Task: estimate the HISS + one-dimensional multiphonon theory with HSE06 coupling result for a Zn dopant on a La site in A-lanthanum oxide (μ_tot(q = -1) = 0 μB, μ_tot(q = -2) = 1 μB) (remark: one charge is never the lowest (negative U); one vibration describes it poorly; from an extrapolated curve; other routes probably dominate; such values missed their lab check badly, and real capture can be far faster).
Answer: electron-capture cross section of the -1 charge state at 300 K, direct multiphonon process 1.6e-23 cm²

Q: What does HISS + one-dimensional multiphonon theory with HSE06 coupling give for a Fe dopant on an In site in bixbyite indium oxide (No. 206) (on In bonded to 6 O at 2.18 Å on average, magnetization 3 μB per cell at charge +2 and 4 μB per cell at charge +1, not the lowest-energy form at charge +1) (remark: a lower electronic state was found; from an extrapolated curve; other routes probably dominate; depends on where the coupling is taken; such values missed their lab check badly, and real capture can be far faster)?
A: The electron-capture cross section of the +2 charge state at 300 K, direct multiphonon process is 2.5e-23 cm².

Task: estimate the HSE06 + one-dimensional multiphonon theory result for Mn on Si's site in diamond cubic Si (Fd-3m) (net spin 2 μB at charge +1 and 3 μB at charge 0) (remark: may be a broken-symmetry spin state; from an extrapolated curve; such values missed their lab check badly, and real capture can be far faster).
Answer: direct non-radiative multiphonon capture cross-section for holes at 300 K, defect initially in charge state 0 4.3e-15 cm², direct non-radiative multiphonon capture cross-section for holes at 150 K, defect initially in charge state 0 2.2e-15 cm², direct non-radiative multiphonon capture cross-section for holes at 450 K, defect initially in charge state 0 5.3e-15 cm², hole capture coefficient C_p at 300 K by direct multiphonon capture, initial charge state 0 6.6e-08 cm³/s and E_a(σ_p) near 300 K, q = 0 before capture 0.02 eV

Task: estimate the HISS + one-dimensional multiphonon theory with HSE06 coupling result for a vacancy of O in Si2N2O (Cmc21) (net spin 1 μB at charge -1 and 0 μB at charge -2) (remark: a lower electronic state was found; depends on where the coupling is taken; such values missed their lab check badly, and real capture can be far faster).
Answer: electron-capture cross section of the -1 charge state at 300 K, direct multiphonon process 4e-22 cm²

Task: estimate the HSE06 + one-dimensional multiphonon theory result for the Mo interstitial in monoclinic hafnium oxide (μ_tot(q = +2) = 2 μB, μ_tot(q = +1) = 1 μB, q = +1 in a metastable atomic configuration) (remark: other routes probably dominate; depends on where the coupling is taken; such values missed their lab check badly, and real capture can be far faster).
Answer: electron-capture cross section of the +2 charge state at 300 K, direct multiphonon process 2.8e-21 cm², electron-capture cross section of the +2 charge state at 150 K, direct multiphonon process 9.8e-22 cm², electron-capture cross section of the +2 charge state at 450 K, direct multiphonon process 1.1e-20 cm², electron capture coefficient C_n at 300 K by direct multiphonon capture, initial charge state +2 2.7e-14 cm³/s and activation energy of the electron capture cross-section near 300 K, charge state +2 0.07 eV

Task: estimate the HSE06 + one-dimensional multiphonon theory result for a vacancy of O in wurtzite ZnO (P63mc) (net spin 1 μB at charge +1 and 0 μB at charge 0) (remark: one charge is never the lowest (negative U); other routes probably dominate; such values missed their lab check badly, and real capture can be far faster).
Answer: direct non-radiative multiphonon capture cross-section for holes at 300 K, defect initially in charge state 0 1.7e-19 cm², direct non-radiative multiphonon capture cross-section for holes at 150 K, defect initially in charge state 0 1.3e-19 cm², direct non-radiative multiphonon capture cross-section for holes at 450 K, defect initially in charge state 0 1.8e-19 cm², hole capture coefficient C_p at 300 K by direct multiphonon capture, initial charge state 0 1.5e-12 cm³/s and E_a(σ_p) near 300 K, q = 0 before capture 0.01 eV

Q: What does HSE06 + one-dimensional multiphonon theory give for a N self-interstitial in wurtzite gallium nitride (No. 186) (μ_tot(q = +2) = 1 μB, μ_tot(q = +1) = 2 μB) (remark: other routes probably dominate; such values missed their lab check badly, and real capture can be far faster)?
A: The electron-capture cross section of the +2 charge state at 300 K, direct multiphonon process is 3.5e-22 cm², the electron-capture cross section of the +2 charge state at 150 K, direct multiphonon process is 1.6e-23 cm², the electron-capture cross section of the +2 charge state at 450 K, direct multiphonon process is 5.4e-21 cm², the electron capture coefficient C_n at 300 K by direct multiphonon capture, initial charge state +2 is 9.2e-15 cm³/s and the activation energy of the electron capture cross-section near 300 K, charge state +2 is 0.16 eV.

Q: What does DD-r2SCAN + one-dimensional multiphonon theory with HSE06 coupling give for a Sn dopant on an In site adjacent to an O vacancy defect in IGZO (InGaZnO4) (No. 10) (cation-ordered, In site with 6 O neighbours (mean 2.19 Å) and O site with 3 In + 1 Zn neighbours (mean 2.12 Å), moment 1 μB in charge state +2 and 0 μB in charge state +1) (remark: one charge is never the lowest (negative U); the pair isn't bound at some charges; near or past the s-wave limit, so it only shows fast capture; such values missed their lab check badly, and real capture can be far faster)?
A: The electron-capture cross section of the +2 charge state at 300 K, direct multiphonon process is 3.6e-13 cm².

Q: What does HISS + one-dimensional multiphonon theory with HSE06 coupling give for Sb on N's site in β-Si3N4 (P63/m) (on the N site with 3 Si neighbours at a mean 1.74 Å, net spin 1 μB at charge -3 and 0 μB at charge -4) (remark: it has rearranged away from the named sites; one charge is never the lowest (negative U); an unsure charge correction; the repulsion is overstated; such values missed their lab check badly, and real capture can be far faster)?
A: The electron-capture cross section of the -3 charge state at 300 K, direct multiphonon process is 1.9e-21 cm².

Task: estimate the HSE06 + one-dimensional multiphonon theory result for the Ta interstitial in 4H-silicon carbide (μ_tot(q = 0) = 1 μB, μ_tot(q = -1) = 0 μB) (remark: such values missed their lab check badly, and real capture can be far faster).
Answer: electron-capture cross section of the 0 charge state at 300 K, direct multiphonon process 2e-15 cm², electron-capture cross section of the 0 charge state at 150 K, direct multiphonon process 2.9e-15 cm², electron-capture cross section of the 0 charge state at 450 K, direct multiphonon process 1.5e-15 cm², electron capture coefficient C_n at 300 K by direct multiphonon capture, initial charge state 0 3.9e-08 cm³/s and activation energy of the electron capture cross-section near 300 K, charge state 0 -0.02 eV

Task: estimate the HISS + one-dimensional multiphonon theory with HSE06 coupling result for a Rh dopant on a Zr site in baddeleyite (zirconia) (μ_tot(q = +1) = 2 μB, μ_tot(q = 0) = 1 μB) (remark: the carrier changes its orbital on the way; the host also self-traps holes; such values missed their lab check badly, and real capture can be far faster).
Answer: direct non-radiative multiphonon capture cross-section for holes at 300 K, defect initially in charge state 0 1.5e-15 cm²

Task: estimate the HISS + one-dimensional multiphonon theory with HSE06 coupling result for Sn on a lattice site adjacent to the H interstitial in α-germanium (μ_tot(q = +1) = 0 μB, μ_tot(q = 0) = 1 μB, q = +1 in a metastable atomic configuration) (remark: one charge is never the lowest (negative U); the pair isn't bound at some charges; one charge would lose its carrier to a band; such values missed their lab check badly, and real capture can be far faster).
Answer: direct non-radiative multiphonon capture cross-section for holes at 300 K, defect initially in charge state 0 2.7e-15 cm²